[r2SCAN+rVV10] Mg2Sn2As3P [C2], hydrogen in an interstitial position (H_i): relaxation volume Ω_rel of an interstitial hydrogen atom = 10.9 Å3
[r2SCAN] Sr6Cu3N5 [P42mc], hydrogen in an interstitial position (H_i): relaxation volume Ω_rel of an interstitial hydrogen atom = 9.4 Å3, change in total magnetic moment of the cell on adding one H atom = 0.93 μ_B
[r2SCAN] bixbyite In2O3 [Ia-3], interstitial H: relaxation volume Ω_rel of an interstitial hydrogen atom = 8.7 Å3, change in total magnetic moment of the cell on adding one H atom = 0.00 μ_B
[r2SCAN] La2Sc2O5 [Imma], hydrogen in an interstitial position (H_i): relaxation volume Ω_rel of an interstitial hydrogen atom = 1.0 Å3, change in total magnetic moment of the cell on adding one H atom = 0.00 μ_B
[r2SCAN+rVV10] MgHg3Te4 [P-43m], interstitial H: relaxation volume Ω_rel of an interstitial hydrogen atom = 24.9 Å3, change in total magnetic moment of the cell on adding one H atom = 0.00 μ_B
[r2SCAN] MnCuAs [Pnma], hydrogen in an interstitial position (H_i): relaxation volume Ω_rel of an interstitial hydrogen atom = 4.2 Å3, change in total magnetic moment of the cell on adding one H atom = 0.97 μ_B